Calculated properties

monoclinic hafnium dioxide [P21/c], titanium substituting for hafnium next to sulfur substituting for oxygen, charge -2, spin 1, on the O site with 3 Hf at a mean 2.08 Å, about C1 symmetry, nucleus: Ti with 6 O at 2.16 to 2.31 Å and 1 S at 2.33 Å, part of the defect and with the most spin | PBEsol on HSE06 geometries | Voronoi spin population of the atom 1.336 electrons
4H-SiC [P63mc], As on Si's site next to Cl on C's site, 4H polytype, charge -1, spin 1/2, on the hexagonal site of C and the hexagonal site of Si, about C1 symmetry, nucleus: Si with 3 C at 1.83 to 1.84 Å and 1 Cl at 2.40 Å, with the most spin | DD-PBE0 on HSE06 geometries | Voronoi spin population of the atom 0.272 electrons